First-principles data

Sr₂Ca₂AsBiO (space group I4mm), (110) in-plane biaxial strain of +3% by GLLB-SC (remark: doubtful) => reciprocal of the direction-averaged inverse hole effective mass 0.354 m_0
CS₁₄ (space group R3̄m), P = 3 GPa by DFT (LDA) => reciprocal of the direction-averaged inverse hole effective mass 1.274 m_0
C₆H₃I₃ (space group P2₁2₁2₁), P = 3 GPa by rVV10 => reciprocal of the direction-averaged inverse hole effective mass 1.121 m_0
Bi₇PS₁₂ (space group Pm) by rev-vdW-DF2 => reciprocal of the direction-averaged inverse hole effective mass 1.234 m_0
perfluoropentacene (space group C2/m) by r2SCAN+rVV10 (remark: doubtful) => reciprocal of the direction-averaged inverse hole effective mass 1.057 m_0
indium oxide (space group Cmc2₁) by r2SCAN+rVV10 (remark: doubtful) => reciprocal of the direction-averaged inverse hole effective mass 1.919 m_0
Cs₂KRbMg₂Cd₂Sb₄ (space group Fmm2), -1.2% [100] uniaxial strain by DFT-r2SCAN => reciprocal of the direction-averaged inverse hole effective mass 0.417 m_0, strain energy Es 0.741 meV atom⁻¹, uniaxial normal stress (compression negative) -0.558 GPa
lithium triniobate (space group P2₁/c) by DFT-r2SCAN (remark: doubtful) => reciprocal of the direction-averaged inverse hole effective mass 2.289 m_0
Ca3WO6 (space group P21/c), +0.5% biaxial strain in the (100) plane by DFT-r2SCAN (remark: doubtful) => reciprocal of the direction-averaged inverse hole effective mass 4.097 m_0
Ba₃ZnAs₂O (space group P4/mmm) by DFT-r2SCAN => reciprocal of the direction-averaged inverse hole effective mass 0.340 m_0
Al₄Ti₃O₁₂ (space group R3̄) by DFT-r2SCAN => reciprocal of the direction-averaged inverse hole effective mass 1.062 m_0
Mg₂HgCdSe₄ (space group P3m1) by WC => reciprocal of the direction-averaged inverse hole effective mass 0.204 m_0
CaZn₂O₃ (space group Immm) by optB88-vdW => reciprocal of the direction-averaged inverse hole effective mass 1.167 m_0, G_VRH 51.91 GPa, Young's modulus E in the Hill approximation 137.3 GPa, νH 0.323, polycrystalline longitudinal sound velocity 6.199 km s⁻¹
GaSc₂N₃ (space group Imm2) by DFT-PBEsol => reciprocal of the direction-averaged inverse hole effective mass 2.561 m_0, median optical transition energy E_med 5.619 eV
La₂In₂SeS₅ (space group Cm) by optPBE-vdW => reciprocal of the direction-averaged inverse hole effective mass 1.002 m_0
α-bismuth ferrite, (112̄0) in-plane biaxial strain of +1% by DFT-PBEsol => reciprocal of the direction-averaged inverse hole effective mass 2.922 m_0, largest local spin magnetic moment μ_spin 3.534 μ_B, strain energy Es 1.162 meV atom⁻¹, average in-plane stress (tensile positive) 1.521 GPa [expt.: unstrained BiFeO3 (R3c): ordered moment = 3.8 μB (for Fe, approximate)]
K2NiF4-type Ba₂ZrO₄ by vdW-DF2 (remark: doubtful) => reciprocal of the direction-averaged inverse hole effective mass 1.796 m_0
Cu₂MnHfS₄ (space group I4̄2m), (010) in-plane biaxial strain of +2% by DFT-PBEsol (remark: doubtful) => reciprocal of the direction-averaged inverse hole effective mass 1.209 m_0
HfGe₂SiO₈ (space group Cmmm) by DFT-PBEsol => reciprocal of the direction-averaged inverse hole effective mass 1.690 m_0
C₁₂H₄N₂Se₂ (space group P1̄) by DFT (LDA) (remark: doubtful) => reciprocal of the direction-averaged inverse hole effective mass 3.120 m_0
Ga₄B₃P₇ (space group Imm2), in the Al₄B₃P₇ lattice by DFT-PBEsol => reciprocal of the direction-averaged inverse hole effective mass 0.251 m_0
α-vanadium pentoxide (space group Pmmn), [001]–[010] shear strain: +3% by DFT-PBEsol => reciprocal of the direction-averaged inverse hole effective mass 2.913 m_0, strain energy Es 1.181 meV atom⁻¹, shear stress σs 0.996 GPa
Mg3HgZn2S6 (space group P1), P1 order with 50% unlike pairs by DFT-r2SCAN => reciprocal of the direction-averaged inverse hole effective mass 0.667 m_0
Zr₄Te₃SeH₄I₄ (space group R3m) by rVV10 => reciprocal of the direction-averaged inverse hole effective mass 0.710 m_0
BSb (space group P42/mnm), +2.4% shear strain between [110] and [001] by DFT-r2SCAN => reciprocal of the direction-averaged inverse hole effective mass 0.266 m_0, strain energy Es 2.591 meV atom⁻¹, shear stress σs 1.806 GPa
Cd7Se3Te4 (space group R3m) by DFT-r2SCAN => reciprocal of the direction-averaged inverse hole effective mass 0.259 m_0
Cd₂Mg₃S₃Se₂ (space group Imm2), (010) in-plane biaxial strain of +1.6% by DFT-r2SCAN (remark: doubtful) => reciprocal of the direction-averaged inverse hole effective mass 0.548 m_0
MgLa₂ZrO₆ (space group R3̄), (0001) in-plane biaxial strain of +1% by DFT-r2SCAN => reciprocal of the direction-averaged inverse hole effective mass 1.144 m_0, median optical transition energy E_med 8.743 eV, strain energy Es 2.670 meV atom⁻¹, average in-plane stress (tensile positive) 3.472 GPa
Mg₃Sn₂S₃Te₂ (space group R3m) by DFT-PBEsol => reciprocal of the direction-averaged inverse hole effective mass 0.399 m_0
Ba₄Al₆O₁₂Se (space group I4̄3m) by DFT-PBEsol (remark: doubtful) => reciprocal of the direction-averaged inverse hole effective mass 3.723 m_0
InAl₄P₄As (space group I4̄) by v2-sregTM => reciprocal of the direction-averaged inverse hole effective mass 0.330 m_0
Rb₄AuI₂Cl (space group Imma) by DFT-r2SCAN => reciprocal of the direction-averaged inverse hole effective mass 3.717 m_0, relative energy E_rel (reference: P2/m ordering) 4.531 meV atom⁻¹